Calculated properties

| formula | space group | functional | compression modulus [GPa] |
|---|---|---|---|
| MoPt2-type VPt2 | - | r²SCAN | 240 |
| C2 Hf3 Zr1 | R-3m, no. 166 | r²SCAN | 139 |
| spinel CdIn2O4 | Fd-3m | r²SCAN | 147 |
| Ge1 O4 Ti1 | P2/c, no. 13 | r²SCAN | 248 |